Simulation summary

Q: What does r2SCAN + Boltzmann transport with a constant mean free path give for ZrIn2 in I41/amd (r2SCAN structure) (remark: not checked against measurements)?
A: The three-axis average of the transverse orbital MR at a field-mean free path product of 100 T nm is 3.2 %, the three-axis average of the transverse orbital MR at a field-mean free path product of 1000 T nm is 64 %, the orbital contribution to the longitudinal magnetoresistance at Bλ = 100 T nm, averaged over x, y and z is 1.3 % and the orbital contribution to the longitudinal magnetoresistance at Bλ = 1000 T nm, averaged over x, y and z is 28 %.

Task: estimate the HSE06 on r2SCAN geometries result for a Zn atom (bonded to 4 O; 3.97 Å from the defect) at an O vacancy holding two H (charge +2; as one H on metal and a hydroxyl; the missing O was bonded to 1 In, 1 Ga and 1 Zn; nearest metals Zn at 1.9 Å, Ga at 2.0 Å, In at 2.5 Å, Ga at 2.7 Å and Ga at 3.1 Å) in amorphous-phase InGaZnO₄ (remark: such values missed their lab check; a learned potential made the glass).
Answer: ⁶⁷Zn NMR quadrupolar coupling parameter C_Q 30.3 MHz

Task: estimate the r2SCAN+rVV10 result for a free-standing rhombohedral (R3) HfO₂(111) slab with 5 cation layers (indexed on a 5.1 × 5.1 × 5.1 Å cell, with 1 × (OH⁻ added on the positive face and H⁺ added on the negative face) per 44 Å² cell, faces named by its polarization as cut) (remark: not checked against measurements; the film left that phase as it relaxed, and what it became depends on the search).
Answer: effective coordination number (ECoN) of cation layer 1 from the positive polar face 6.1, effective coordination number (ECoN) of cation layer 2 from the positive polar face 6.8, effective coordination number (ECoN) of cation layer 3 from the positive polar face 6.8, effective coordination number (ECoN) of cation layer 4 from the positive polar face 6.8 and effective coordination number (ECoN) of cation layer 5 from the positive polar face 5.9

Task: estimate the transition-state theory on HSE06-D3(BJ)//r2SCAN+rVV10 result for the etch step (*O)3Si(CH3) + HF(g) → (*O)3SiF + CH4(g) (HF replacing CH3) on α-cristobalite SiO₂(101) surface with 4.9 single silanols/nm² (1.63 nm² cell) (remark: r2SCAN+rVV10 missed its lab check on barriers).
Answer: log10(r/s⁻¹) for barrier crossing per vacant site from the gas at 1 Torr and 25 °C -25.1, log10(r/s⁻¹) for barrier crossing per vacant site from the gas at 1 Torr and 250 °C -13.3, log10(r/s⁻¹) for barrier crossing per vacant site from the gas at 1 Torr and 600 °C -7.0, log base 10 of the per-second reaction rate constant of the adsorbed species at 25 °C -23.8, log base 10 of the per-second reaction rate constant of the adsorbed species at 250 °C -8.2 and log base 10 of the per-second reaction rate constant of the adsorbed species at 600 °C 0.1

Task: estimate the DD-RSH-CAM result for a W(Ca) center in cubic calcium fluoride in #225 (remark: a further charge may be stable; the carriers may be the host's own; a charge may not be stable).
Answer: highest stable charge q 4 e

Task: estimate the PBEsol ΔSCF on r2SCAN geometries result for the Hᵢ-V(P) complex in cubic indium phosphide in #216 (charge 0, atom: In with 3 P at 2.59 to 2.72 Å and 1 In at 3.07 Å, 2.2 Å from the defect) (remark: such values missed their lab check, which had only other elements; one k-point can split like atoms by about 0.3 eV).
Answer: In 3d core-level shift relative to the perfect crystal -0.19 eV

Q: What does RPBE//r2SCAN+rVV10 give for the etch step *MoOCl2 + *Cl → MoOCl3(g) (the Mo is an adatom, and takes Cl from the terrace) on Mo(110) with 5.4 Cl/nm² on the terrace (1.12 nm² cell) (remark: not checked against measurements; a structure isn't fully relaxed; the open-shell product is less sure)?
A: The energy change on desorption of the gaseous product is 2.04 eV.

Task: estimate the r2SCAN+rVV10 result for the reaction Si-Si + H2O → Si-OH + H-Si of one molecule with one Si-Si bond in a-SiOₓ (x = 1.5, Si₄₄O₆₆ model) (at one 2.41 Å bond picked for a low transition state, with the attacked Si bonded to 2 O and 2 Si, and the leaving Si to 4 Si at angles of 97°, 118° and 121° to the bond, at the transition state) (remark: the glass is a bond-switching model).
Answer: imaginary wavenumber ν̃‡ with the spectator glass atoms fixed 417 cm^-1, Si(attacked)–Si(leaving) distance 3.34 Å, r(Si_attacked–O_molecule) 1.76 Å, distance between the O of the molecule and the transferred H 1.11 Å and distance between the leaving-group silicon and the transferring hydrogen 1.85 Å

Q: What does r²SCAN give for interstitial H next to interstitial O in hexagonal La2O3 in P-3m1 (charge +1, on the O site with 6 La at 2.73 Å)?
A: The O Bader charge (one atom, 1.4 Å from the defect center) is -0.76 e, the O Bader charge (one atom, 1.8 Å from the defect center) is -1.35 e, the La Bader charge (one atom, 2.0 Å from the defect center) is 2.07 e, the O Bader charge (one atom, 2.1 Å from the defect center) is -1.38 e, the La Bader charge (one atom, 2.3 Å from the defect center) is 2.10 e and the O Bader charge (one atom, 2.8 Å from the defect center) is -0.77 e.

Task: estimate the rev-vdW-DF2//r2SCAN+rVV10 result for trichloro(cyclopentadienyl)hafnium adsorbed on a full inhibitor layer of butanethiol (bound by BuSH → C4H9S* + ½ H2; 5.7 per nm²), less one molecule per cell, on bare Ru(0001) slab (1.57 nm² cell) (remark: not checked against measurements).
Answer: molecular adsorption energy (negative if bound) -0.46 eV

Q: What does HSE06 ΔSCF give for an O atom (bonded to 3 Al at 1.81 to 1.92 Å; 5.3 Å into the amorphous Al2O3 from the interface) in a stack of Al₂O₃-covered, indium-terminated InAs(001) (remark: atoms' shifts narrowly missed their lab check; one small model of the interface)?
A: The O 1s binding energy shift relative to the average inside the amorphous Al₂O₃ is 0.01 eV.

Task: estimate the transition-state theory on rev-vdW-DF2//r2SCAN+rVV10 result for the reaction MoCl5 → MoCl4* + Cl* at a full inhibitor layer of pyrrole (bound by pyrrole + OH* → C4H4N* + H2O; 2.7 per nm²) on a-Al₂O₃ (7.2 OH/nm²) (1.11 nm² cell, gas at 10 Pa) (remark: not checked against measurements; one patch of a glass that a learned potential made; the slab has a lower form; with estimated vibrations).
Answer: log10 k_fwd (k_fwd in s⁻¹, adsorbed reactant) at 400 °C 5.3

Q: What does a collision-limit estimate on PBE0-D3(BJ) give for the gas-phase reaction WCl2(OiPr)4 → WCl2(OiPr)3 + OiPr (remark: not checked against measurements)?
A: The log10 of an upper bound on the high-pressure rate constant in s⁻¹ at 200 °C is -13.3, the log10 of an upper bound on the high-pressure rate constant in s⁻¹ at 300 °C is -7.4 and the log10 of an upper bound on the high-pressure rate constant in s⁻¹ at 400 °C is -3.2.

Q: What does scalar-relativistic Hartree-Fock give for an isolated pair of neutral C and Tc atoms (lowest electronic state found, relative to the separate atoms) (remark: not checked against measurements)?
A: The interatomic potential energy U(r) at r = 1 Å is 32.15 eV, the interatomic potential energy U(r) at r = 1.1 Å is 16.81 eV, the interatomic potential energy U(r) at r = 1.2 Å is 8.085 eV, the interatomic potential energy U(r) at r = 1.3 Å is 3.201 eV and the interatomic potential energy U(r) at r = 1.4 Å is 0.601 eV.

Task: estimate the r²SCAN result for Mn at the Ir Σ11 (113) symmetric tilt GB with [1-10] tilt axis (fcc) (substituting on the most open Ir site, one solute atom per 0.86 nm²) (remark: this method missed its lab check).
Answer: solute binding energy relative to a substitutional site in bulk Ir, negative if bound -0.06 eV

Q: What does r²SCAN give for interstitial Si in Pd2Si in P-62m (remark: not checked against measurements; the crystal distorts easily, so it may depend on the cell)?
A: The migration volume along c is 0.1 Å3 and the absolute value of the imaginary vibrational frequency at the transition state for the jump along the c axis is 0.5 THz.

Q: What does r2SCAN + a Boltzmann size-effect model give for MnP-type nickel monosilicide ((111) top surface, current along [1-10], single crystal with fully diffuse surfaces) (remark: not checked against measurements; its bulk resistivity comes from a calculation that missed its lab check)?
A: The thin-film resistivity at 295 K and 5 nm thickness is 20.8 micro-ohm cm, the thin-film resistivity at 295 K and 10 nm thickness is 14.7 micro-ohm cm and the thin-film resistivity at 295 K and 20 nm thickness is 11.6 micro-ohm cm.

Task: estimate the HSE06 ΔSCF on r2SCAN+rVV10 geometries result for an S atom (in F3S; bonded to 3 F, and to Si of the surface) of reacted SF6 (split into F3S (on Si) and 3 × F (on Si)) on bare Si(100) slab with p(2×2) dimer buckling (coverage 0.85 per nm²) (remark: its lab check passed, but had no case like this; other products may be lower; less sure, as electrons probably drifted into a level that the hole pulls down).
Answer: binding energy E_b of the sulfur 2p3/2 level with respect to the vacuum level of the surface without adsorbates (calibrated to one measured line) 171.77 eV

Q: What does LAK + Boltzmann transport with a constant mean free path give for hexagonal Zn₃Ni₂Ca in #191 (r2SCAN structure) (remark: not checked against measurements)?
A: The three-axis average of the transverse orbital MR at a field-mean free path product of 100 T nm is 6.8 %, the three-axis average of the transverse orbital MR at a field-mean free path product of 1000 T nm is 96 %, the orbital contribution to the longitudinal magnetoresistance at Bλ = 100 T nm, averaged over x, y and z is 3.3 % and the orbital contribution to the longitudinal magnetoresistance at Bλ = 1000 T nm, averaged over x, y and z is 36 %.

Task: estimate the rev-vdW-DF2 result for AlH₃Br adsorbed at the Al-terminated γ-TiAl(110) surface (remark: this method missed its lab check; a bond is so stretched that an adsorbate may be little more than its pieces; some starts fell apart, so it may be short-lived).
Answer: energy of formation from Al(s), HBr(g) and H₂(g) -2.61 eV

Task: estimate the r²SCAN result for HfO₂ in the polar orthorhombic phase (space group Pca2_1, No. 29) with uncompensated V_O on 1.56% of O sites ((111) film at 0% biaxial strain, Hf32O63 cell, lowest unconstrained path found for polarization reversal in 32 formula units) (remark: not checked against measurements; a path that begins at a vacancy wasn't tried).
Answer: polarization reversal barrier 56.3 meV per formula unit

Task: estimate the r²SCAN result for an O atom (bonded to 3 In; 3.03 Å from the defect) at an O vacancy holding two H (charge 0; as two H on metals; the missing O was bonded to 2 In, 1 Ga and 1 Zn; nearest metals In at 1.8 Å, Ga at 2.1 Å, Zn at 2.4 Å, In at 2.4 Å and In at 3.4 Å) in a-In–Ga–Zn–O with cation ratio In:Ga:Zn = 2:3:1 (remark: such values missed their lab check; a learned potential made the glass).
Answer: ¹⁷O quadrupole coupling constant (C_Q) 5.57 MHz and electric-field-gradient (EFG) asymmetry η 0.33

Task: estimate the transition-state theory on rev-vdW-DF2//r2SCAN+rVV10 result for the reaction H* + H* → H2(g) (recombinative desorption) at the two atoms of one dimer (Si-H and Ge-H) on H-covered Si0.75Ge0.25(001)-2×1, strained to the lattice of Si (−1.0%) (2.36 nm² cell) (remark: r2SCAN+rVV10 missed its lab check on barriers; a higher saddle may lie on the way; one random arrangement of the alloy; other bonds change too; the surface rearranged as it relaxed).
Answer: log k (base 10, s⁻¹), 400 °C -1.4, log k (base 10, s⁻¹), 600 °C 2.0, log k (base 10, s⁻¹), 800 °C 4.2 and log k (base 10, s⁻¹), 1000 °C 5.7

Task: estimate the HSE06 ΔSCF result for an Al atom (bonded to 4 O at 1.74 to 1.79 Å; 3.5 Å from the defect's centre; 3.7 Å into the amorphous Al2O3 from the interface) at an O vacancy (charge +2; 5.4 Å into the amorphous Al2O3 from the interface) in a stack of amorphous Al₂O₃ layer on beta-Ga₂O₃(-201) (remark: atoms' shifts narrowly missed their lab check; one small model of the interface; the glass has partly ordered; includes a wider rearrangement of the stack; atoms move off their sites; the frozen core made Al's shifts 12% off in test molecules).
Answer: Al 2p BE shift vs. the same atom without the defect 0.40 eV